[r2SCAN] (11-1)-oriented CuZn3O(PO4)2 surface (C2/m, No. 12), outermost layer O, subsurface O (out of ZnO), Zn (out of ZnO) and P: sphere-integrated magnetic moment of the topmost copper atoms = 0.65 μB